A C atom (in C2H5Zn; bonded to 2 H, C and Zn) of the adsorbed product of the step N-H* + ZnEt2 → N-ZnEt* + C2H6 on (111)-oriented TiN with one NH on every N site of the next growth layer (adsorbate coverage of 1.08 per nm²) was studied in PBEsol ΔSCF on r2SCAN+rVV10 geometries (remark: not checked against measurements; an idealized termination; the product may have lower forms; the hole is probably overscreened in this small cell), where its core-level C 1s binding-energy shift (relative to C bonded to 2 H, C and Zn in gaseous ZnEt2, after adding the adsorbate-free surface's work function) equals -2.33 eV.
A C atom (bonded to H and 2 C, and to Hf of the surface; one of 3 alike) of intact adsorbed MgCp2 on pristine (-111) facet of m-HfO2 (adsorbate coverage of 0.76 per nm²) was studied in r2SCAN ΔSCF on r2SCAN+rVV10 geometries (remark: not checked against measurements; partly dissociated, with a bond stretched by over 18%), where its C 1s XPS chemical shift vs. C bonded to H, 2 C and Mg in gaseous Cp2Mg equals -0.84 eV, its initial-state component of the C 1s core-level binding energy shift, referenced to C bonded to H, 2 C and Mg in isolated gas-phase MgCp2 equals 0.48 eV and its final-state part of the C 1s XPS binding-energy shift relative to C bonded to H, 2 C and Mg in isolated MgCp2 equals -1.32 eV.
A C atom (bonded to H and 2 C, and to Si and Co of the surface) of intact adsorbed NiCp2 on uncovered (111) face of CoSi2 with a terminal silicon–cobalt–silicon trilayer (adsorbate coverage of 0.91 per nm²) was studied in RPBE ΔSCF on r2SCAN+rVV10 geometries (remark: not checked against measurements; partly dissociated, with a bond stretched by over 18%), where its C 1s BE shift from C with 4 bonded H neighbors in CH4 vapor (WF of the adsorbate-free surface added) equals -1.35 eV.
Within HSE06 ΔSCF on r2SCAN+rVV10 geometries, a C atom (in C11H13Hf; bonded to H, 2 C and Hf; one of 10 alike) of reacted HfCp2Me2 (split into C11H13ClHf (with Cl from the slab, with no bond to the surface) and CH3 (on Si)) on Cl/Si(100)-(2×1) (1 ML, one Cl per dimer atom) (adsorbate coverage of 0.85 per nm²) (remark: not checked against measurements; other products may be lower) is found to have a core-level C 1s binding-energy shift (relative to C bonded to H, 2 C and Hf in gaseous HfCp2Me2) of -0.39 eV.
Within PBEsol ΔSCF on r2SCAN+rVV10 geometries, a C atom (in C6H16HfN2; bonded to 3 H and N; one of 2 alike) of the adsorbed product of the step N-H* + N-Hf(NEtMe)3* → (N)2Hf(NEtMe)2* + HNEtMe (earlier: Hf(NEtMe)4 binds at N-H and loses NEtMe as HNEtMe) on β-Si3N4 (0001) with surface densities of 6.0 nm⁻² for NH2 and 6.0 nm⁻² for NH (adsorbate coverage of 0.67 per nm²) (remark: not checked against measurements; the product may have lower forms) is found to have a core-level shift of C 1s, referenced to C bonded to 3 H and N in isolated Hf(NEtMe)4, mean of 4 such atoms of -1.12 eV.
A C atom (in C5H5; bonded to H and 2 C, and to 2 Cu of the surface) of reacted MgCp2 (split into C5H5Mg (on Cu) and C5H5 (on Cu)) on clean (100) surface of copper (adsorbate coverage of 0.99 per nm²) was studied in RPBE ΔSCF on r2SCAN+rVV10 geometries (remark: not checked against measurements; other products may be lower), where its core-level C 1s binding-energy shift (relative to C bonded to H, 2 C and Mg in gaseous MgCp2, after adding the adsorbate-free surface's work function) equals -1.24 eV.
A C atom (bonded to 1 C at 1.73 Å and 3 Si at 1.90 to 2.00 Å; bonded to the added C; 1.2 Å into the 4H-SiC from the interface) at C on Si's site (charge 0; 2.0 Å into the 4H-SiC from the interface) in a stack of heterostructure of SiO2 on 4H-SiC with (1-100) substrate orientation was studied in HSE06 ΔSCF (remark: atoms' shifts narrowly missed their lab check; one small model of the interface), where its shift in the carbon 1s core-electron binding energy from its mean inside the pristine 4H-SiC equals 0.83 eV.
Within PBEsol ΔSCF on r2SCAN+rVV10 geometries, a C atom (in C7H11NZr; bonded to H, 2 C and Zr; one of 5 alike) of the adsorbed product of the step O-H* + O-Zr(C5H5)(NMe2)2* → (O)2Zr(C5H5)(NMe2)* + HNMe2 (earlier: ZrCp(NMe2)3 binds at O-H and loses NMe2 as HNMe2) on hydroxylated (0001) surface of α-Al2O3 with a bridging OH density of 15.3 nm⁻² (adsorbate coverage of 0.73 per nm²) (remark: not checked against measurements; the product may have lower forms) is found to have a C 1s ΔBE relative to C bonded to H, 2 C and Zr in gaseous CpZr(NMe2)3 of -1.38 eV.
Within r2SCAN ΔSCF on r2SCAN+rVV10 geometries, a C atom (in CH2; bonded to 2 H, and to 2 Ge of the surface) of reacted CH2 (inserted into a surface Ge-Ge bond) on bare Ge(100), with buckled dimers (p(2×2)) (coverage 0.78 per nm²) (remark: not checked against measurements; other products may be lower) is found to have a C 1s core-level shift with respect to C bound to 4 H atoms in gaseous CH4 of -2.52 eV, an initial-state contribution to the carbon 1s chemical shift from carbon with 4 bonded hydrogen neighbours in CH4 vapour of 1.57 eV and a core-hole screening part of the C 1s CLS relative to C coordinated to 4 H in an isolated CH4 molecule of -4.09 eV.
A C atom (in CH3; bonded to 3 H, and to Pd of the surface; one of 2 alike) of reacted GaMe3 (split into CH3Ga (on Pd) and 2 × CH3 (on Pd)) on clean (111) surface of palladium (adsorbate coverage of 0.95 per nm²) was studied in RPBE ΔSCF on r2SCAN+rVV10 geometries (remark: not checked against measurements; other products may be lower), where its work-function-corrected C 1s BE shift (adsorbate-free surface Φ added) relative to C coordinated to 3 H and one Ga in trimethylgallium (TMG) vapor equals -1.55 eV.
A C atom (in CH2O; bonded to H and O, and to 3 Ta of the surface) of reacted HCOOH (split into CH2O (on Ta) and O (on Ta)) on bare θ-TaN(0001), ending in Ta (adsorbate coverage of 1.12 per nm²) was studied in RPBE ΔSCF on r2SCAN+rVV10 geometries (remark: not checked against measurements; the surface is metastable, as it has a lower form; other products may be lower), where its work-function-corrected C 1s binding-energy shift (φ of the adsorbate-free surface added) relative to C coordinated by H and 2 O in the free HCOOH molecule equals -6.02 eV.
Be on C's site next to O on C's site in C (Fd-3m) (charge -2, atom: C with 3 C at 1.50 to 1.51 Å and 1 Be at 1.65 Å, 1.6 Å from the defect) was studied in r2SCAN ΔSCF (remark: such values missed their lab check; one k-point can split like atoms by about 0.3 eV), where its C 1s binding energy shift with respect to the pristine bulk equals -4.00 eV, its initial-state term of ΔE_B(C 1s) (defective minus perfect crystal) equals -4.14 eV and its ΔE_B(C 1s) due to final-state effects (vs. the pristine host) equals 0.14 eV.